Crystal & Space group & Functional & Remark & Conduction-band effective mass [m0] \\
\hline
rhombohedral Ba$_{2}$BN$_{2}$I & R$\bar{3}$m & PBEsol & - & 0.37 \\
Sr2CaMg6Sb6 & P-31m & vdW-DF2 & - & 0.30 \\
triclinic InHHfF$_{6}$ & P1 & r2SCAN & - & 0.78 \\
rhombohedral Cs$_{3}$Ag$_{3}$P$_{2}$ & R$\bar{3}$m & PBEsol & doubtful & 0.31 \\